HfS₂ [Fd-3m]
functional: MACE-MPA-0 (machine-learned potential)
formation energy from the elements: -1.57 eV/atom

Mg₆ZnBeS₈ [Amm2]
functional: SG4
formation energy from the elements: -1.18 eV/atom

Ca4Ag3PdZn2 [C2]
functional: DFT-r2SCAN
formation energy from the elements: -0.39 eV/atom

Pd5PtAl2 [I4/mmm]
functional: DFT-r2SCAN
formation energy from the elements: -0.63 eV/atom

BiMgCs [P4/nmm]
functional: PET-MAD-S 1.6 (machine-learned potential)
formation energy from the elements: -0.64 eV/atom

Co4Ni6CuRu [I4/mmm]
functional: SevenNet-0 (machine-learned potential)
formation energy from the elements: 0.11 eV/atom

HfTaNb2S8 [C2/m]
functional: r²SCAN+D3(BJ)
formation energy from the elements: -1.40 eV/atom

Y2Pt2Ga [P4/mbm]
functional: DFT-PBEsol
formation energy from the elements: -1.02 eV/atom

Be2GeSiP4 [I-4]
functional: DFT-HSE06
formation energy from the elements: -0.39 eV/atom

NbZr₅B₄C [C2/m]
functional: MACE-MPA-0 (machine-learned potential)
formation energy from the elements: -0.49 eV/atom

Sn₆Ir₂CuRh₃Ba₃ [F222]
functional: r²SCAN+SOC
remark: doubtful: it includes the strain energy of another functional's geometry
formation energy from the elements: -0.53 eV/atom

SrZnGa [P63/mmc]
functional: DFT-PBEsol
remark: doubtful: it relaxed to a cell whose proportions differ from the given one's by over 8%
formation energy from the elements: -0.35 eV/atom

TaSe₂ [Cmce]
functional: rev-vdW-DF2
remark: doubtful: it includes the strain energy of another functional's geometry
formation energy from the elements: -0.80 eV/atom

PdLa₂As [Cmcm]
functional: DFT-r2SCAN
formation energy from the elements: -1.30 eV/atom

Nb₄Ba₅LiO₁₅ [R-3m]
functional: DFT-HSE06
remark: doubtful: it includes the strain energy of another functional's geometry
formation energy from the elements: -2.94 eV/atom

Al₄RuMo [Cmmm]
functional: DFT-r2SCAN
remark: doubtful: it includes the strain energy of another functional's geometry
formation energy from the elements: -0.39 eV/atom

Ag₃BaSb₂ [C2/m]
functional: SCAN+rVV10
remark: doubtful: it includes the strain energy of another functional's geometry
formation energy from the elements: -0.45 eV/atom

In2Ga2BAs5 [R3m]
functional: DFT-HSE06
remark: doubtful: it includes the strain energy of another functional's geometry
formation energy from the elements: -0.14 eV/atom

Ni₂PtCo₂ [C2/m]
functional: DFT-r2SCAN
remark: doubtful: it includes the strain energy of another functional's geometry
formation energy from the elements: -0.06 eV/atom

CsIBr₂ [R-3m]
functional: DFT-PBEsol
formation energy from the elements: -1.18 eV/atom

ThNa₂As₂ [P-3m1]
functional: r²SCAN-L
remark: doubtful: it includes the strain energy of another functional's geometry
formation energy from the elements: -1.04 eV/atom

Ir₂Mg₂Sr [I4/mmm]
functional: DFT-r2SCAN
formation energy from the elements: -0.29 eV/atom

Ti₂GeN [P6₃/mmc]
functional: WC
remark: doubtful: it includes the strain energy of another functional's geometry
formation energy from the elements: -1.33 eV/atom

GaIn₃Se₃S [Pmc2₁], atomically thin sheet, 1L
functional: r²SCAN+D4
formation energy from the elements: -0.64 eV/atom